DFT results

hybrid DFT (HSE06) gives a Hg-for-Zr substitution in m-zirconium(IV) oxide (total magnetization (μB): 0 for q = 0, 1 for q = -1, metastable minimum for q = 0) (remark: a lower electronic state was found; one charge is never the lowest (negative U); such values missed their lab check) an emission width at 0 K (electron capture at charge 0) of 0.55 eV.
DFT (r2SCAN) gives the Ir interstitial in 4H-carborundum (P6_3mc, No. 186) (total magnetization (μB): 1 for q = +2, 0 for q = +1, metastable minimum for q = +2) (remark: one charge is never the lowest (negative U); such values missed their lab check) an emission width at 0 K (electron capture at charge +2) of 0.34 eV.
DFT (r2SCAN) predicts that a Pt-for-Hf substitution in hafnium zirconate (HfZrO4) (Pc, No. 7) (total magnetization (μB): 0 for q = -2, 1 for q = -3, metastable minimum for q = -3) (remark: one charge is never the lowest (negative U); the host also self-traps holes; such values missed their lab check) has an emission width at 0 K (hole capture at charge -3) of 0.59 eV.
hybrid DFT (HSE06) gives a pair made of a substitutional Sb impurity and the N interstitial in elemental silicon (Si) (net magnetization 0 μB (q = +2), 1 μB (q = +1)) (remark: such values missed their lab check) an emission width at 0 K (electron capture at charge +2) of 0.05 eV.
hybrid DFT (HSE06) predicts that a P-for-Al substitution in alpha-aluminum(III) oxide (R-3c, No. 167) (net magnetization 1 μB (q = -3), 0 μB (q = -4)) (remark: one charge is never the lowest (negative U); an unsure charge correction; such values missed their lab check) has an emission width at 0 K (hole capture at charge -4) of 0.68 eV.
HISS gives a Ga vacancy in beta-gallium sesquioxide (C2/m, No. 12) (Ga site surrounded by 4 O atoms averaging 1.84 Å away, m_tot(q = -1) = 2 μB, m_tot(q = -2) = 1 μB, q = -2 not in its ground-state configuration) (remark: one charge is never the lowest (negative U); such values missed their lab check) an emission width at 0 K (electron capture at charge -1) of 0.59 eV.
HISS gives a Rh-for-Si substitution in zinc-blende SiGe (F-43m, No. 216) (ordered alloy, total magnetic moment 1 μB for q = 0 and 0 μB for q = -1) (remark: the same atoms are lower as another defect; such values missed their lab check) an emission width at 0 K (electron capture at charge 0) of 0.11 eV and an emission width at 0 K (hole capture at charge -1) of 0.12 eV.
DD-r²SCAN predicts that the Ti interstitial in m-hafnium(IV) oxide (net magnetization 0 μB (q = 0), 1 μB (q = -1)) (remark: the spin is unsure; a lower electronic state was found; the host also self-traps holes; such values missed their lab check) has an emission width at 0 K (hole capture at charge -1) of 0.41 eV.
hybrid DFT (HSE06) predicts that antisite Ga on the N sublattice in gallium mononitride (GaN) (net magnetization 2 μB (q = +2), 3 μB (q = +1)) (remark: such values missed their lab check) has an emission width at 0 K (electron capture at charge +2) of 0.40 eV.
DFT (r2SCAN) gives an Ir-for-In substitution in indium monophosphide (InP) (net magnetization 1 μB (q = +1), 2 μB (q = 0)) (remark: the spin is unsure; such values missed their lab check) an emission width at 0 K (electron capture at charge +1) of 0.12 eV and an emission width at 0 K (hole capture at charge 0) of 0.12 eV.
HISS gives a substitutional Ru impurity in diamond (carbon) (net magnetization 1 μB (q = +1), 0 μB (q = 0)) (remark: such values missed their lab check) an emission width at 0 K (electron capture at charge +1) of 0.18 eV and an emission width at 0 K (hole capture at charge 0) of 0.16 eV.
HISS gives a pair made of antisite Si on the N sublattice and a N vacancy in β-trisilicon tetranitride (at N sites with 3 Si neighbors (average 1.73 Å) and 3 Si neighbors (average 1.74 Å), spin moment 0 μB in the +2 charge state and 1 μB in the +1 charge state, with the +2 charge state in a metastable structure) (remark: such values missed their lab check) an emission width at 0 K (electron capture at charge +2) of 0.61 eV and an emission width at 0 K (hole capture at charge +1) of 0.58 eV.
hybrid DFT (HSE06) gives N on O's site in InGaZnO4 (P2/m) (with its cations ordered, on the O site with 3 In + 1 Zn neighbours at a mean 2.12 Å, net spin 0 μB at charge +5 and 1 μB at charge +4) (remark: it has rearranged away from the named sites; an unsure charge correction; such values missed their lab check) an emission width at 0 K (electron capture at charge +5) of 0.56 eV.
hybrid DFT (HSE06) predicts that a Re-for-Si substitution in low quartz (silicon(IV) oxide) (total magnetization (μB): 1 for q = 0, 2 for q = -1, metastable minimum for q = -1) (remark: such values missed their lab check) has an emission width at 0 K (hole capture at charge -1) of 0.63 eV.
DD-r²SCAN predicts that a Ga-vacancy complex in germanium (Ge) (net magnetization 0 μB (q = -1), 1 μB (q = -2)) (remark: the spin is unsure; depends on the cell's size; such values missed their lab check) has an emission width at 0 K (electron capture at charge -1) of 0.04 eV and an emission width at 0 K (hole capture at charge -2) of 0.03 eV.